DFT results

orthorhombic Sc2Si3(100) surface (Fdd2), 9.0 Å film
functional: r2SCAN
density of electronic states g(E) within roughly 0.2 eV on either side of the Fermi level: 0.523 states/eV per atom

tetragonal Mn8Co(101) surface (I4/mmm), 9.4 Å film
functional: PBEsol
remark: doubtful
mean nearest-neighbour distance: 2.376 Å
film thickness (nucleus to nucleus): 8.309 Å
minimum nearest-neighbour distance: 2.342 Å

tetragonal Cd2HgS2Se (I-4m2)
functional: PBEsol0
calculated widest gap in the density of states around E_F: 1.942 eV
calculated HOMO-LUMO energy gap ΔE_HL: 1.942 eV

trigonal TaMoCN (P-3m1), neutral O interstitial, 32-atom cell
functional: MVS
density of electronic states g(E) within roughly 0.4 eV on either side of the Fermi level: 0.337 states/eV per atom

orthorhombic HCdOF(100) surface (Pmn2_1), 12.1 Å film
functional: LDA
ionization potential (IP): 6.6 eV

hexagonal UHg2(11-20) surface (P6/mmm), 10.1 Å film
functional: PBEsol
electron work function: 4.1 eV

tetragonal NbPt6In (P4/mmm), neutral C interstitial, 32-atom cell, from the pure elements
functional: SevenNet-l3i5 (machine-learned potential)
defect formation enthalpy ΔH_f: 3.0 eV

monoclinic strontium tellurate (SrTeO4) (P2/c), (001) facet, 10.6 Å film
functional: PBEsol+D3(BJ)
remark: doubtful: it includes the strain energy of another functional's geometry
specific surface energy: 1.1 J/m²

NbW3 (P42/mmc), Mn substituting for Nb, 1 in 8
functional: r2SCAN+rVV10
substitution energy: 0.7 eV

Hf2Sn3S10 (P-3m1)
functional: r2SCAN+D3(BJ)-ATM
calculated widest gap in the density of states around E_F: 1.472 eV
calculated HOMO-LUMO energy gap ΔE_HL: 1.472 eV

TaNb2Ru3GeSi2 (Amm2)
functional: HSE06
density of electronic states g(E) within roughly 0.4 eV on either side of the Fermi level: 0.432 states/eV per atom

monoclinic Sc3Pt2Zn9 (C2/m), neutral Sc monovacancy (next to 4 Pt and 12 Zn), 28-atom cell
functional: r2SCAN
avg. 1NN radial relaxation around the defect (+ outward, − inward): -0.032 Å
maximum host-atom displacement Δr_max: 0.335 Å

Cu2TeCl6, neutral Cu-on-Te antisite defect in a sheet, 36-atom cell
functional: r2SCAN
thickness between the outermost atoms: 3.115 Å
avg. 1NN radial relaxation around the defect (+ outward, − inward): -0.191 Å
maximum host-atom displacement Δr_max: 0.320 Å

monoclinic Y2C3N6 (C2/m), Al atom occupying a C lattice site (site 1 of 2), 1 in 9
functional: HSE06
calculated widest gap in the density of states around E_F: 2.077 eV
calculated HOMO-LUMO energy gap ΔE_HL: 2.077 eV
total magnetic moment per cell: 1 μ_B
maximum atom-resolved spin moment: 0.608 μ_B

stannite copper zinc germanium sulfide
functional: DD-RSH-CAM
calculated widest gap in the density of states around E_F: 2.095 eV
calculated HOMO-LUMO energy gap ΔE_HL: 2.095 eV
measured: band gap 2.25 eV (stannite, 300 K, direct)

monoclinic Hf2CoSn(010) surface (P2_1/m), 7.2 Å film
functional: HSEsol+SOC
calculated VBM–CBM gap: 0.0 eV